Calculated properties

| crystal | space group | system | functional | remark | result |
|---|---|---|---|---|---|
| Ir(111)-(2×2)-O (θ = 1/4, fcc sites) | - | surface O atom (bonded to Ir, and to C of the adsorbate; 0.8 Å above the adsorbate-free surface's top heavy atom) beside reacted CF2 (split into CF (on Ir and O) and F (on Ir)), adsorbate coverage of 0.98 per nm² | PBEsol ΔSCF on r2SCAN+rVV10 geometries | its lab check passed, but had no case like this; other products may be lower | BE(O 1s) relative to the Fermi edge with single-line experimental calibration 531.17 eV |
| bare r-TiO2(110) (rutile phase) | - | Hf atom (in C6H18HfN3; bonded to 3 N, and to 3 O of the surface) of the adsorbed product of the step Hf(NMe2)4 → Hf(NMe2)3* + NMe2*, adsorbate coverage of 0.87 per nm² | r2SCAN on r2SCAN+rVV10 geometries | the product may have lower forms | Bader atomic charge q(Hf) in the electronic ground state 2.48 e; q_Bader(Hf) with the core hole (hole charge included) 2.52 e; increase in the adsorbate's Bader electron population with the core hole (an overestimate of the charge transfer) 0.37 |
| amorphous mixed oxide of indium, gallium and zinc in the atomic proportions 2:1:1 | - | O atom (bonded to 1 In, 1 Ga and 1 Zn; 2.76 Å from the defect) at an O vacancy (charge 0; the missing O was bonded to 2 In, 1 Ga and 1 Zn; nearest metals Ga at 1.7 Å, In at 2.0 Å, In at 2.2 Å, Zn at 2.2 Å and Zn at 3.1 Å) | HSE06 on r2SCAN geometries | such values missed their lab check; a learned potential made the glass; it may ionize in a larger cell | ¹⁷O QCC (C_Q) 5.37 MHz |
| an isolated pair of neutral Cu and Hg atoms | - | lowest electronic state found, relative to the separate atoms | scalar-relativistic PBE0 | not checked against measurements | pair potential V(r) at r = 0.8 Å 481.5 eV; pair potential V(r) at r = 0.9 Å 295.9 eV; pair potential V(r) at r = 1 Å 187.0 eV; pair potential V(r) at r = 1.1 Å 120.1 eV; pair potential V(r) at r = 1.2 Å 77.44 eV; pair potential V(r) at r = 1.3 Å 49.74 eV |
| the gas-phase reaction Ru(acac)3 → Ru(acac)2 + acac | - | acac: acetylacetonate | r2SCAN+rVV10//PBE0-D3(BJ) | not checked against measurements | ΔH_rxn at 298 K 328.0 kJ mol⁻¹ |
| hydrolytic cleavage of the zirconium–oxygen bond of the ZrO2 model compound Zr(OH)2F-OZr(OH)3 by H2O in an aqueous medium | - | extra explicit H2O: 3, medium: pure water, reaction: hydrolysis | ωB97M-V/SMD//B3LYP-D4 | this method missed its lab check; includes the metal's uptake of water; the metal may hold too few waters; forms with a further bridge, which can be much lower, were left out | reactant-complex free energy at 25 °C, referenced to the free reactants -93.9 kJ mol⁻¹; relative Gibbs free energy of the Zr–O cleavage TS at 25 °C (separated reactants = 0) -36.9 kJ mol⁻¹; relative free energy of the product complex (PC) at 25 °C, with the sum of the isolated reactants set to zero -57.4 kJ mol⁻¹ |
| Sc | P63/mmc | 1/3[2-1-10](0001) slip | r2SCAN | not checked against measurements | unstable stacking fault energy γ_usf with relaxation only normal to the slip plane 410 mJ/m²; position of the unstable stacking fault as a fraction of the slip vector (normal relaxation only) 0.5; ideal shear strength (atoms relaxed only normal to the slip plane) 4.48 GPa |
| gas-phase ion-pair formation e⁻ + tBuBr → CH3CBr(CH2)CH3⁺ (rearranged) + H⁻ + e⁻ | - | parent molecule: tert-butyl bromide | B2GP-PLYP-D3(BJ)//ωB97X-D3(BJ) | not checked against measurements | 0 K thermochemical limit for the reaction 10.51 eV |
| tetragonal (P42/nmc) ZrO2 with Al on 6.25% of the cation sites and compensating vacancies on 1.56% of the O sites | - | stress-free, one quasi-random Zr30Al2O63 cell | r2SCAN | the same calculation in r2SCAN+rVV10 missed its lab check | tr(ε^S)/3 (static, relative) 47.1; smallest principal component of the clamped static dielectric tensor 19.1; intermediate principal value of the clamped static dielectric tensor 46.9; largest principal static relative permittivity ε^S 75.4 |
| single Ga dopant replacing a host atom 4.6 Å under the Ru(10-10) surface | - | - | rev-vdW-DF2 | this method missed its lab check on pure metals | ΔE for host + GaH3(g) → host with Ga in place of one Ru + 3/2 H2(g) + Ru(s) -1.47 eV |
| (111) surface of silicon with one F atop every top-layer Si atom | - | etch step (*Si)3Si• + COF2(g) → (*Si)3SiF + COF(g) (the dangling bond taking F from COF2), 1.15 nm² supercell | RPBE//r2SCAN+rVV10 | r2SCAN+rVV10 missed its lab check on barriers; semilocal DFT tends to lower or remove radicals' barriers | forward activation barrier starting from the adsorbed reactant 0.99 eV; ΔETS (relative to the separated reactants) 1.08 eV; reverse activation energy from the adsorbed products 1.32 eV; maximum energy climb along the path through desorption, from any state to a later one 1.08 eV |
| amorphous In-Zn oxide (In:Zn = 2:1) | - | In atom (bonded to 6 O; 3.16 Å from the defect) at interstitial H (charge +1; as a hydroxyl; nearest metals In at 2.6 Å, Zn at 2.6 Å, In at 2.7 Å, In at 3.1 Å and In at 3.2 Å) | HSE06 on r2SCAN geometries | such values missed their lab check, which had only other elements; a learned potential made the glass; includes a lasting rearrangement of the glass; the sign means little, as η is near 1 | QCC C_Q for In-115 -301 MHz |
| amorphous SiO2 surface with an OH density of 4.1 nm⁻² | - | reaction O-H* + Ru(tmm)(CO)3 → O-Ru(CO)3(tmm·H)* (Ru(tmm)(CO)3 = tricarbonyl(trimethylenemethane)ruthenium) at a full inhibitor layer of butylphosphonic acid (bound by BuPO3H2 + OH* → PC4H10O3* + H2O; 3.4 per nm²), less one molecule per cell,, surface cell area 1.45 nm² | r2SCAN+rVV10 | one patch of a glass that a learned potential made; the slab has a lower form | Bader charge of the reacting O atom at the transition state -1.52 e; Bader charge of the reacting H atom at the transition state 0.29 e; Bader charge of the reacting Ru atom at the transition state 0.97 e; Bader charge of the reacting C atom at the transition state -0.18 e |
| amorphous Al2O3 on amorphous In3GaZn2O8 | - | added N atom (bonded to 1 H at 1.03 Å, 1 O at 1.30 Å and 1 Ga at 1.97 Å; 1.4 Å into the amorphous In3GaZn2O8 from the interface) at an O vacancy with added NH (charge +3; spin moment 1 μB; 1.0 Å into the amorphous In3GaZn2O8 from the interface) in a stack | HSE06 | one small model of the interface; includes a wider rearrangement of the stack; atoms move off their sites | ground-state IAO charge of N -0.20 e |
| HfF4 on an amorphous HfO2 film surface with [OH] = 6.7 nm⁻² | - | molecular adsorbate, areal density 0.84 nm⁻² | rev-vdW-DF2//r2SCAN+rVV10 | not checked against measurements; one small patch, and a learned potential made the glass | adsorption energy, negative when adsorption is favourable -2.69 eV |
| β-Si3N4(10-10) with NH2 and NH coverages of 4.5 and 4.5 nm⁻² | - | etch step (*N)3Si(NH2) + HF(g) → (*N)3SiF + NH3(g) (HF replacing NH2, with a neighbouring group of the surface as the proton's relay), cell area 1.32 nm² | rev-vdW-DF2//r2SCAN+rVV10 | not checked against measurements | E_ads = E(surface + reactant) − E(surface) − E(reactant) -0.86 eV; reaction energy from separated reactants to separated products -1.03 eV; energy change on forming the adsorbed products from the separated reactants -1.40 eV; desorption energy of the gas-phase product 0.37 eV |